compound, system, functional, remark, result
gaseous ZrH(NHMe)3, name: hydridotris(methylamido)zirconium, binary-encounter-Bethe (BEB) theory on Hartree-Fock orbitals with an ωB97M-V threshold, not checked against measurements; Hartree-Fock's electronic state may differ from DFT's, total electron-impact ionization cross section at 10 eV 0.260 Å²; total electron-impact ionization cross section at 12 eV 1.36 Å²; total electron-impact ionization cross section at 15 eV 3.34 Å²; total electron-impact ionization cross section at 20 eV 7.64 Å²; total electron-impact ionization cross section at 30 eV 13.9 Å²; total electron-impact ionization cross section at 50 eV 19.1 Å²
"freestanding HfO2 membrane with (111) faces and 2 cation layers, derived from the polar oIII polymorph (Pca2_1)", "c-axis polarization, 45 Å² cell, 4 H2O added to each surface, 1 H⁺ relocated from the positively poled to the negatively poled surface", r2SCAN+rVV10, not checked against measurements; some molecules are loosely bound and turn easily; sensitive to the arrangement of H, "vacuum level at the polarization's positive face minus that at its negative face 1.02 eV; change in ionisation energy from the bare film (from the bulk band edge, mean of both faces) -1.71 eV"
clean Ge(001)-2×1, "reaction Si2H6(g) → Si2H5* + H* (dissociative adsorption; Si2H5 goes to the Sn atom and H to the Ge atom) at neighbouring atoms of two dimers in one row (bare Ge and bare Sn), 2.56 nm² cell", RPBE//r2SCAN+rVV10, not checked against measurements, adsorption energy before reaction (negative if bound) 0.41 eV; reaction energy (from the separated reactants to the product) -0.21 eV
barium-doped tetragonal Hf0.5Zr0.5O2 (space group P42/nmc) with Ba on 3.12% of its cation sites and compensating vacancies on 1.56% of its O sites, "zero stress, one Zr16Hf15BaO63 special quasirandom structure (SQS)", r2SCAN+rVV10, "the tetragonal cell is distorted, and is tetragonal only on average", volume per cation site 33.64 Å³